Computed values

Fe2CoGe (F-43m), Cu substituting for Fe (next to 4 Fe and 4 Ge), 12.5% Cu by PBEsol+DMFT => maximum dynamically screened moment of a d shell in the paramagnetic state 2.474 μ_B, max. d-shell μ$_{inst}$ 2.688 μ_B
RhNbTaTi (110) surface (F$\bar{4}$3m), 6.7 Å film by PBEsol+DMFT => maximum dynamically screened moment of a d shell in the paramagnetic state 0.292 μ_B, max. d-shell μ$_{inst}$ 1.810 μ_B, ratio of the quasiparticle effective mass to the band mass 1.159